Calculated properties

At the r2SCAN level, a (21-30)-oriented hexagonal Laves phase Os2Zr surface shows a vacuum work function of 4.28 eV.

At the r2SCAN level, a (0 1 4)-oriented AgCu7 surface [Pmmm, orthorhombic] shows a vacuum work function of 4.78 eV.

At the r2SCAN+rVV10 level, a (0001)-oriented InBi2Se4 surface [R-3m, rhombohedral] shows a vacuum work function of 4.91 eV.

At the r2SCAN level, a (1 0 0)-oriented Pd3Mn2 surface [Cmmm, orthorhombic] shows a vacuum work function of 4.16 eV.

At the r2SCAN+rVV10 level, a (0001)-oriented FeHoI surface [R-3m, rhombohedral] shows a vacuum work function of 4.68 eV.

According to r2SCAN, a (11-21)-oriented Zn6Au4La surface [P-6m2, hexagonal] has a vacuum work function of 4.11 eV.

At the r2SCAN level, the (102) surface of FeAl [P4/mmm] shows a vacuum work function of 4.39 eV.

At the r2SCAN level, a (11-20)-oriented AlCuNi surface [P3m1, trigonal] (no spin) shows a vacuum work function of 4.86 eV.